{"compound": "MgTa₂O₄", "space_group": "#6", "system": "no spin", "method": "r²SCAN", "V/N [Å³/atom]": 12}
{"compound": "Pd₃SnO₅", "space_group": "#15", "system": "no spin", "method": "r2SCAN+rVV10", "density [g/cc]": 7.69, "cohesive energy [eV atom⁻¹]": 4.30}